Computed values

Ta$_{2}$NiSe$_{6}$ (C2/m, No. 12) | PBEsol+DMFT | largest lasting moment of a d shell in the paramagnet: 0.000 μB | largest instantaneous moment of a d shell: 0.982 μB | mass enhancement of the quasiparticles: 1.030
Ta2W3Si10 (C2/m), (001) surface, 10.2 Å film | PET-OMat-S (machine-learned potential) | surface energy: 1.97 J/m2
Ti$_{5}$C$_{4}$N (R$\bar{3}$m, No. 166), point defect Cl$_{C}$ (site 2 of 2), 1-in-16 replacement | BLYP | density of states within about 0.4 eV of the Fermi level: 0.292 states/eV per atom
TiSi2C3 (Imm2) | BLYP | theoretical band gap: 1.18 eV